AM05 predicts that the (001) surface of CdSe (space group Fm-3m) (17.0 Å film) has a work function of 4.91 eV.
SCAN gives a neutral vacant Ge site (Va_Ge) (6-fold site) in spinel trigermanium tetranitride (28-atom cell, N-rich) (remark: doubtful: it includes the strain energy of another functional's geometry) a formation energy of 7.12 eV.